r2SCAN gives RbCsCO3 (C2/c, No. 15) an energy above hull (E_hull) of 0.0 meV/atom, an E_coh of 4.81 eV atom⁻¹ and a crystal density of 4.05 g/cm^3.
r2SCAN gives GaMgSr3 (Cmcm, No. 63) a lightness (L*) of 79, a color coordinate a* of 4, a b* (CIELAB color) of -2 and a C*_ab of 5.